DFT results

## m-hafnium(IV) oxide, Lu_{Hf}-Sn_{Hf}, charge 0, spin 1/2, about C1 symmetry, nucleus: Sn with 6 O at 2.00 to 2.13 Å, part of the defect, 2.68 Å from the atom with the most spin
r2SCAN on HSE06 geometries results
local spin population from Voronoi analysis: -0.006 electrons